First-principles data

We ran DFT-HSE06 on the Hf-Cu-Ni compound HfCuNi [I4mm] and found that its computed band gap is 0.00 eV.
We ran DFT-HSE06 on Sn2Ge4SeTe5 [P3m1] and found that its computed band gap is 0.58 eV.
When unstrained AgIn2 (C16, I4/mcm) is measured, the band gap is 0 eV (a metal, no gap). We ran DFT (LDA) on φ-AgIn2 (biaxially strained by -2% in the (001) plane) and found that its computed band gap is 0.00 eV.
We ran WC on YAlO3 (yttrium orthoaluminate) [Pnma] and found that its computed band gap is 5.63 eV.